Computed values

formula & system & theory & remark & result \\
\hline
β-Si3N4(0001) functionalized with NH2 at 6.0/nm² and NH at 6.0/nm² & band of the antisymmetric C-H stretch of CH3 bonded to C (2 modes per cell) at the reacting site after the step N-H* + Si(nPr)(OMe)3 → N-Si(nPr)(OMe)2* + MeOH, A_cell = 1.5 nm² & r2SCAN+rVV10 & the product may have lower forms & mean length of the stretching bonds 1.095 Å; Cartesian force constant between the bond's two atoms (along the bond) 29.4 eV/Å² \\
α-cristobalite SiO2(101) with 4.9 single silanols per nm² & band of the Hf-O stretch of O bonded to Ga and Hf (mixed with the Ga-O stretch of O bonded to Ga and Hf; one mode per cell) at the reacting site after the step Ga-O-H* + HfCl4 → Ga-O-HfCl3* + HCl (earlier: GaMe3 binds at O-H and loses Me as CH4, then H2O replaces the grafted group's Me with OH, releasing CH4 (twice)), 1.6 nm² cell & DFT-PBEsol & another conformer than in r2SCAN+rVV10; the product may have lower forms & mean length of the stretching bonds 1.887 Å \\
hydroxylated α-Al2O3(0001) slab bearing 15.3 bridging OH per square nanometer of surface & band of the O-H stretch of hydrogen-bonded OH bonded to two Al and Ru (one mode per cell) at the reacting site after the step Ru(dmbd)(CO)3 → Ru(dmbd)(CO)2* + CO (dmbd = 2,3-dimethylbutadiene), A_cell = 1.4 nm² & r2SCAN+rVV10 & the product may have lower forms & mean length of the stretching bonds 0.982 Å; Cartesian force constant between the bond's two atoms (along the bond) 40.6 eV/Å²; hydrogen-bond length from H to O 2.04 Å \\
Si(100)-(2×1) with coadsorbed OH and H (one pair per dimer, all OH along one edge of the dimer row) & band of the Si-O stretch of OH bonded to Si (one mode per cell) at the reacting site after the step O-H* + O-MoO2Cl* → (O)2MoO2* + HCl (earlier: MoO2Cl2 binds at O-H and loses Cl as HCl), A_cell = 1.2 nm² & rev-vdW-DF2 & the product may have lower forms & mean length of the stretching bonds 1.688 Å \\
clean Mo(110) surface & band of the antisymmetric C-H stretch of CH3 bonded to Al and Mo (one mode per cell) at the reacting site after the step AlMe3 → AlMe2* + Me*, A_cell = 1.1 nm² & DFT-PBEsol & the product may have lower forms & mean length of the stretching bonds 1.105 Å \\
Si0.5Ge0.5(100) surface with OH on the dimer Si and H on the dimer Ge, in a zigzag pattern along each row & band of the Si-O stretch of OH bonded to Si (mixed with the bend of OH bonded to Si; motion of the slab's own bonds; the higher in wavenumber of 2 such; 3 modes per cell) at the reacting site before the step O-H* + HfCl4 → O-HfCl3* + HCl, A_cell = 1.2 nm² & r2SCAN+rVV10 & one random arrangement of the alloy & mean length of the stretching bonds 1.660 Å; Cartesian force constant between the bond's two atoms (along the bond) 24.3 eV/Å²; share of the named motion in the band 44 % \\
clean Ru(0001) surface & band of the C-H stretch of CH3 bonded to N (the 2nd highest in wavenumber of 3 such; one mode per cell) at the reacting site after the step SiMe3* → SiMe2* + Me* (earlier: SiMe3(NMe2) dissociates at its bond to NMe2), A_cell = 1.0 nm² & r2SCAN+rVV10 & the product may have lower forms & mean length of the stretching bonds 1.105 Å; Cartesian force constant between the bond's two atoms (along the bond) 26.0 eV/Å² \\
clean Rh(111) surface & band of the symmetric Rh-F stretch of F bonded to three Rh (one mode per cell) at the reacting site before the step F* + BF2* → BF3 (earlier: BF3 dissociates at its bond to F), A_cell = 1.0 nm² & rev-vdW-DF2 & - & mean length of the stretching bonds 2.234 Å \\
hydroxylated h-La2O3(0001) (10.0 OH nm⁻²) & band of the antisymmetric La-O stretch of OH bonded to three La (mixed with the bend of OH bonded to three La; one mode per cell) at the reacting site before the step O-H* + SiMe3(NMe2) → O-SiMe3* + HNMe2, A_cell = 1.2 nm² & DFT-PBEsol & one of several forms of this termination & mean length of the stretching bonds 2.485 Å \\
amorphous InGaZnO4 surface with 6.9 OH groups per nm² & band of the antisymmetric C-H stretch of CH3 bonded to Sn (6 modes per cell) at the reacting site before the step O-SnMe3* + H2O → O-SnMe2(OH)* + CH4 (earlier: SnMe4 binds at O-H and loses Me as CH4), A_cell = 1.2 nm² & DFT-PBEsol & one small patch, and a learned potential made the glass & mean length of the stretching bonds 1.101 Å \\
hydroxylated (001)-oriented monoclinic HfO2 surface with 7.6 × 10¹⁴ bridging OH/cm² & band of the O-H stretch of weakly hydrogen-bonded OH bonded to two Hf (the lower in wavenumber of 2 such; one mode per cell) at the reacting site after the step O-H* + (O)2HfCl2* → (O)3HfCl* + HCl (earlier: HfCl4 binds at O-H and loses Cl as HCl, then the grafted group loses Cl as HCl to another O-H; one surface proton had also moved), A_cell = 1.1 nm² & r2SCAN+rVV10 & the product may have lower forms & mean length of the stretching bonds 0.971 Å; Cartesian force constant between the bond's two atoms (along the bond) 45.4 eV/Å²; hydrogen-bond length from H to O 2.36 Å \\
OH/H-terminated AlN(10-10) (one OH on each surface Al, one H on each surface N) & band of the antisymmetric C-H stretch of CH3 bonded to Si (6 modes per cell) at the reacting site after the step O-H* + SiMe3(NMe2) → O-SiMe3* + HNMe2, A_cell = 0.9 nm² & DFT-PBEsol & the product may have lower forms & mean length of the stretching bonds 1.104 Å \\